DFT results

## SrIn4Ga3 in P4/mmm, neutral In-on-Ga antisite (8-fold site), 32-atom cell
DFT (r2SCAN) results
density of states within about 0.4 eV of the Fermi energy: 0.311 states/eV per atom